Formula; Symmetry; Case; Theory; Remark; Result
ordered Mg₀.₅Zn₀.₅Se; P3m1, no. 156; (112̄0)-oriented surface, film 4.1 angstroms in thickness; PET-OMat-S (machine-learned potential); -; E_surf 0.28 J/m^2
GeBiSbTe₄; C2/m, no. 12; neutral tellurium-on-germanium antisite defect (site 1 of 2), cell size N_atoms = 42; optB88-vdW; -; theoretical energy of the lowest unoccupied state relative to the highest occupied state 0.000 eV
Cu2Sb-type manganese aluminum germanide; P4/nmm, no. 129; (001)-oriented surface, film 17.5 angstroms in thickness; DFT (PBE); -; net magnetization 0.68 Bohr magnetons per atom
Ga₂AlAs₃; P1, no. 1; neutral arsenic-on-aluminum antisite defect (site 2 of 2), 24-site supercell, all Δμ = 0 relative to the elemental phases; AM05; doubtful: it includes the strain energy of another functional's geometry; formation enthalpy 1.89 eV